DFT results

YAgSn2S4 [P2/m, monoclinic], +2% uniaxial strain along [001], other dimensions held | PBEsol | computed band gap 0.5 eV
ZrTiCSe [P-6m2] | BEEF-vdW | computed band gap 0.0 eV